Simulation summary

At the DFT-PBEsol level, the band of the symmetric Si-H stretch of SiH3 bonded to Si (one mode per cell) at the reacting site after the step Si2H6(g) → SiH3* + SiH3* (at neighbouring atoms of two dimers in one row (bare Si and bare Ge)) on Si (001) (2×1 phase, H-capped elsewhere) (2.4 nm² cell) (remark: not checked against measurements; the product may have lower forms; rough, from few k-points) shows an I_IR per cell (in-plane, x + y) of 45 km/mol.
According to r2SCAN+rVV10, the band of the antisymmetric C-H stretch of CH3 bonded to C (6 modes per cell) at the reacting site after the step N-H* + Hf(NEtMe)4 → N-Hf(NEtMe)3* + HNEtMe on β-Si3N4(0001) surface terminated with 6.0 NH2 and 6.0 NH per nm² (1.5 nm² cell) (remark: not checked against measurements; the product may have lower forms) has a per-cell infrared absorption intensity for light polarized normal to the surface of 32 km/mol.
According to DFT-PBEsol, the band of the Mo-N stretch of N bonded to C and Mo (mixed with the rock of CH3 bonded to C; C-N stretch of N bonded to C and Mo; one mode per cell) at the reacting site after the step O-H* + Mo(NtBu)2(NMe2)2 → O-Mo(NtBu)2(NMe2)* + HNMe2 on α-cristobalite SiO2(101) surface with 4.9 single silanol groups per nm² (1.6 nm² cell) (remark: not checked against measurements; the product may have lower forms; rough, from few k-points) has an I_IR per cell (in-plane, x + y) of 85 km/mol.
According to r2SCAN+rVV10, the band of the O-H stretch of OH bonded to two Zr (6 modes per cell) on hydroxylated monoclinic ZrO2(-111), with 4.5 bridging OH per nm² (1.3 nm² cell) (remark: not checked against measurements) has a per-cell infrared absorption intensity for light polarized normal to the surface of 41 km/mol.
At the r2SCAN+rVV10 level, the band of the skeletal bend at Mo bonded to Cl, two O and Si (mixed with the Mo-Cl stretch of Cl bonded to Mo; one mode per cell) at the reacting site after the step Si-H* + MoO2Cl2 → Si-MoO2Cl* + HCl on (0001) face of 4H-SiC with each surface silicon capped by a single hydrogen atom (1.0 nm² cell) (remark: not checked against measurements; the product may have lower forms) shows a per-cell infrared absorption intensity for light polarized normal to the surface of 4.0 km/mol.
According to r2SCAN+rVV10, the band of the C-H stretch of CH3 bonded to O (one mode per cell) at the reacting site after the step O-H* + Hf(MeCp)2Me(OMe) → O-Hf(MeCp)2(OMe)* + CH4 on hydroxylated α-Al2O3(0001) slab bearing 15.3 bridging OH per square nanometer of surface (1.4 nm² cell) (remark: not checked against measurements; the product may have lower forms) has a per-cell infrared absorption intensity for light polarized normal to the surface of 16 km/mol.
According to rev-vdW-DF2, the band of the bend of OH bonded to two Hf (mixed with the Hf-O stretch of OH bonded to two Hf; the 4th highest in wavenumber of 5 such; one mode per cell) at the reacting site after the step (O)2HfCl2* + H2O → (O)2HfCl(OH)* + HCl (earlier: HfCl4 binds at O-H and loses Cl as HCl, then the grafted group loses Cl as HCl to another O-H) on hydroxylated monoclinic HfO2(-111), with 2.3 terminal OH and 2.3 bridging OH per nm² (1.3 nm² cell) (remark: not checked against measurements; the product may have lower forms; less sure, as it couples to atoms that were held) has a per-cell infrared absorption intensity for light polarized normal to the surface of 20 km/mol.
According to DFT-PBEsol, the band of the bend of OH bonded to Ge (3 modes per cell) at the reacting site before the step O-H* + Hf(NEtMe)4 → O-Hf(NEtMe)3* + HNEtMe on OH/H-terminated Ge(100)-(2×1) (one of each per dimer, all OH on the same side of the dimer row) (1.3 nm² cell) (remark: not checked against measurements; rough, from few k-points) has an I_IR per cell (in-plane, x + y) of 710 km/mol.
At the DFT-PBEsol level, the band of the C-H stretch of CH3 bonded to N (the 3rd highest in wavenumber of 3 such; 2 modes per cell) at the reacting site after the step N-H* + Hf(NEtMe)4 → N-Hf(NEtMe)3* + HNEtMe on (10-10) face of AlN whose topmost Al atoms each carry one NH2 and whose topmost N atoms each carry one H (0.9 nm² cell) (remark: not checked against measurements; the product may have lower forms) shows a per-cell infrared absorption intensity for light polarized normal to the surface of 6.2 km/mol.
According to DFT-PBEsol, the band of the Ti-F stretch of F bonded to Ti (mixed with the motion of the slab's own bonds; one mode per cell) on fluorinated rutile TiO2(110), with 5.2 terminal F and 5.2 bridging F per nm² (1.1 nm² cell) (remark: not checked against measurements; one of several forms of this termination) has a per-cell infrared absorption intensity for light polarized normal to the surface of 330 km/mol.
At the rev-vdW-DF2 level, the band of the torsion of NH2 bonded to Ga (the highest in wavenumber of 4 such; one mode per cell) on GaN(0001) surface with 75% of the surface Ga sites terminated by NH2 and 25% by NH3 (1.0 nm² cell) (remark: not checked against measurements; the slab has an unscreened polarization field) shows a per-cell infrared absorption intensity for light polarized normal to the surface of 0.0 km/mol.
According to r2SCAN+rVV10, the band of the Zn-O stretch of O bonded to Mo and Zn (mixed with the skeletal bend at Mo bonded to Cl and four O; one mode per cell) at the reacting site after the step O-H* + MoO2Cl2 → O-MoO2Cl* + HCl on hydroxylated wurtzite ZnO(0001) surface at a bridging OH coverage of 5.6 nm⁻² (1.1 nm² cell) (remark: not checked against measurements; the slab has an unscreened polarization field; the product may have lower forms) has a per-cell infrared absorption intensity for light polarized normal to the surface of 14 km/mol.
At the DFT-PBEsol level, the band of the skeletal bend at OH bonded to three In (mixed with the skeletal bend at In bonded to six O; one mode per cell) at the reacting site after the step O-H* + HfCl4 → O-HfCl3* + HCl on hydroxylated bixbyite-type In2O3(111) (3.4 bridging OH nm⁻²) (1.8 nm² cell) (remark: not checked against measurements; the product may have lower forms; less sure, as it couples to atoms that were held) shows a per-cell infrared absorption intensity for light polarized normal to the surface of 5.3 km/mol.